When PtSn3Se4S4 [R-3m] is calculated with r2SCAN+rVV10, the B0 is 37 GPa.

When Na2Zn11Al6 [R-3m] is calculated with GGA-PBEsol, the B0 is 66 GPa.

We ran r²SCAN on NaSb3Te2 [P-3m1] and found that its B0 is 37 GPa.

When Fe2Ga3N5 [I-4m2] is calculated with r²SCAN, the B0 is 187 GPa.